DFT results

* InGaZnO4 (amorphous), O atom (neighbours Zn at 1.95 Å (which has 4 O), Zn at 2.04 Å (4 O), In at 2.13 Å (5 O), In at 2.38 Å (6 O); 2.61 Å from the defect) at interstitial H (charge 0; as H on metal; nearest metals Zn at 1.7 Å, In at 1.9 Å, Ga at 2.8 Å, Zn at 2.8 Å and In at 2.9 Å): LAK on r2SCAN geometries (remark: a learned potential made the glass; the structure isn't a minimum in HSE06; this form is never the stable one in HSE06) l = 0 component of the spin population in the atom's PAW augmentation sphere 0.002 electrons, p spin population ρp inside the atom's PAW sphere 0.064 electrons